DFT results

AgCoI4 in C2
functional: optB88-vdW
largest atomic spin magnetic moment: 2.251 μ_B

Rb<sub>2</sub>MnI<sub>6</sub> in Fm-3m
functional: MS1
largest atomic spin magnetic moment: 3.351 μ_B

V2Zr2Se7Te in Pm
functional: HSE06+D3(BJ)
largest atomic spin magnetic moment: 1.776 μ_B

GdFe<sub>6</sub>Ge<sub>6</sub> in Cmcm
functional: PBE+U
largest atomic spin magnetic moment: 6.950 μ_B